r2SCAN with HSE06 band edges run on Fr3Lu(PO4)2 (P-3m1), Cl on O's site, site 2d at 1/3 2/3 0.87 finished: charge-state transition level (+/0) referenced to the VBM = 3.72 eV, charge-state transition level (+/0) under the CBM = 2.36 eV, charge-state transition level (0/-) referenced to the VBM = 3.89 eV, charge-state transition level (0/-) under the CBM = 2.19 eV
r2SCAN with HSE06 band edges run on BaZn₂O₃ (Immm, orthorhombic), Zn interstitial (Znᵢ) finished: number of unpaired electrons in the +2 charge state = 0.00, number of unpaired electrons in the +1 charge state = 1, number of unpaired electrons in the 0 charge state = 0.00
r2SCAN meta-GGA run on SrHg2O2Cl2 (P21/c), self-trapped electron (remark: no self-trapped carrier was found) finished: self-trapping energy = 0.00 eV
r2SCAN meta-GGA run on (201̄) Sr₂Ag₃Au surface (Cm, monoclinic), outermost layer Au, subsurface SrAg finished: work function = 3.25 eV
r2SCAN meta-GGA run on hcp Ag (P63/mmc), (0001) surface, ending in Ag over Ag finished: average surface stress (fxx + fyy)/2 (positive in tension) = 0.9 N/m
HSE06 hybrid DFT run on RuGa₃ (P4₂/mnm, tetragonal), Ge at the Ga position (GeGa), 8j site at (0.35, 0.35, 0.27) (remark: further charges may be stable) finished: charge-state transition level (+/0) referenced to the VBM = 0.80 eV, charge-state transition level (+/0) under the CBM = 0.00 eV
r2SCAN+rVV10 with HSE06 band edges run on Ag₂InAlSe₄ (I4̄, tetragonal), Sn at the In position (SnIn), at the defect's most favorable μ limit finished: formation energy (EF = Eg/2) = 0.39 eV
r2SCAN meta-GGA run on Hf3TiN4 (R-3m), (10-11) surface, ending in N over N, Hf and Hf and, on the other side, ending in N over Hf and Ti finished: surface energy averaged over both terminations = 2.45 J m-2, average isotropic surface stress (positive = tensile) = 0.3 N/m
r2SCAN meta-GGA run on (0001) Ti₃O surface (P312, trigonal), outermost layer 2 O, subsurface 3 Ti finished: work function = 4.58 eV
r2SCAN with HSE06 band edges run on SrCuSbOSe2 (P21/m), N on Se's site, site 2e at 0.58 0.25 0.71, in the growth that favours it most finished: formation energy (EF = Eg/2) = 2.16 eV
r2SCAN meta-GGA run on (001) Fe₂AlB₂ MAB phase surface, outermost layer a half layer of AlB₂, subsurface 2 Fe finished: shift of the outer Al atoms toward the vacuum, relative to the slab midplane = -0.17 Å, shift of the outer B atoms toward the vacuum, relative to the slab midplane = -0.17 Å
r2SCAN+rVV10 run on Ba2NiRh (R3m) finished: layer thickness between outermost atomic planes = 4.05 Å, lattice strain on going from bulk to free-standing monolayer = 0.3 %, d_interlayer (bulk) = 8.39 Å, shortest interlayer contact = 4.97 Å
r2SCAN+rVV10 run on BaMg2Bi2 (P-3m1), (10-10) surface, ending in half a plane of Ba over MgBi, from the bulk band edges finished: E_vac − E_VBM = 2.97 eV
r2SCAN meta-GGA run on kesterite Ag2ZnGeS4 (I-4), (110) surface, ending in half a plane of AgZn over S finished: shift of the outer Zn atoms toward the vacuum, relative to the slab midplane = -1.00 Å, shift of the outer Ag atoms toward the vacuum, relative to the slab midplane = -0.70 Å
r2SCAN meta-GGA run on Ta₃VO₈ (Cm, monoclinic) finished: distance between the nearest tantalum and oxygen atoms = 1.79 Å, distance between the nearest vanadium and oxygen atoms = 1.95 Å
HSE06 hybrid DFT run on (010) CdZn₂Te₃ surface (Cc, monoclinic), outermost layer CdZnTe, subsurface Te, from the bulk band edges finished: E_vac − E_CBM = 3.65 eV
r2SCAN meta-GGA run on (011) La₃Cu₂Sn₂ surface (Immm, orthorhombic), outermost layer a half layer of La, subsurface Cu and, on the other side, outermost layer a half layer of La, subsurface Sn finished: surface energy averaged over both terminations = 1.13 J m-2, average isotropic surface stress (positive = tensile) = 0.5 N/m
r2SCAN meta-GGA run on chalcopyrite Ga2AsP (I-42d), (001) surface, ending in half a plane of Ga over AsP, from the bulk band edges finished: E_vac − E_VBM = 4.92 eV
r2SCAN meta-GGA run on (101) LaAuGa surface (Imm2, orthorhombic), outermost layer La, subsurface La and 2 Ga and, on the other side, outermost layer 2 Au, subsurface 2 Ga finished: surface energy averaged over both terminations = 1.34 J m-2, average isotropic surface stress (positive = tensile) = -0.4 N/m
r2SCAN meta-GGA run on Sc₂Se₂S (C2/m, monoclinic), hole trapped by its own lattice distortion (remark: no self-trapped carrier was found) finished: self-trapping energy = 0.00 eV
r2SCAN+rVV10 run on (010) Ba₁₄Cu₂In₄N₇ surface (P2/m, monoclinic), outermost layer Ba₅CuN₂ (out of Ba₇CuN₂), subsurface Ba₉CuN₆, Ba₇CuN₂, 2 In, Ba₅CuIn₄N₄, 2 In, Ba₇CuN₂, Ba₉CuN₆, Ba₇CuN₂ and 2 In finished: work function = 2.45 eV
r2SCAN meta-GGA run on Ti₀.₇₅Fe₀.₂₅B (Pnma, orthorhombic), random solid solution finished: cell volume per atom = 10.0 A^3/atom
r2SCAN meta-GGA run on (001) 6H-perovskite Ba₃LaIr₂O₉ surface, outermost layer a half layer of BaO, subsurface O finished: average surface stress (fxx + fyy)/2 (positive in tension) = -1.6 N/m
r2SCAN with HSE06 band edges run on copper(I) sulfide (Cu₂S) (P4₃2₁2, tetragonal), Li interstitial (Liᵢ), at the defect's most favorable μ limit finished: formation energy (EF = Eg/2) = 1.28 eV